First-principles data

According to PET-OMat-S (machine-learned potential), NaCl-type BaS ((111) in-plane biaxial strain of +0.75%) has an energy relative to the unstrained structure of 0.817 meV atom⁻¹ and an average in-plane stress (tensile positive) of 0.513 GPa.

At the EAM (force field) level, Cu [Fm-3m] (+2% strain applied along the [111] axis) shows an energy relative to the unstrained structure of 2.780 meV atom⁻¹ and an applied uniaxial stress (σ > 0 for tension) of 3.756 GPa.